Simulation summary

monoclinic K6Fe2O5 (Cm, monoclinic), substitutional sulfur on the oxygen site (site 2 of 3), on 1 of 10 sublattice sites; PBEsol+U; calculated maximum gap around the Fermi energy: 1.484 eV; calculated gap between the highest occupied and lowest unoccupied levels: 1.484 eV
monoclinic TaSn3S4Se4 (Pm, monoclinic), substitutional chlorine on the selenium site (site 1 of 3), on 1 of 8 sublattice sites; r²SCAN+D3(BJ)+SOC (remark: doubtful: it includes the strain energy of another functional's geometry); substitution energy: -0.9 eV
orthorhombic ordered FrBr0.8I0.2 (Immm, orthorhombic); GGA-PBEsol; bulk elastic modulus: 12 GPa
Ti2Pt2NiCuZn2 (P-4m2), neutral Zn vacancy, 32-atom cell; OFR2; mean density of states in a window of roughly ±0.4 eV centred on E_F: 0.711 states/eV per atom
cubic titanium disulfide; r²SCAN; bulk elastic modulus: 54 GPa; vs experiment: TiS2 (P-3m1): bulk modulus 45.9 GPa
monoclinic CuIrS2 (100) (C2/m, monoclinic), 11.7-Å-thick slab; HSE; electron affinity: 2.9 eV
orthorhombic TaNb2W4Mo (Pmmm, orthorhombic), neutral antisite molybdenum on the tantalum sublattice, 32-atom host supercell, chemical potentials taken from the elemental phases; GGA-PBEsol; defect formation enthalpy ΔH_f: 0.0 eV
rhombohedral RbMoBr6 (R-3m, rhombohedral); HSE; magnetic moment per atom: 0.1 μB/atom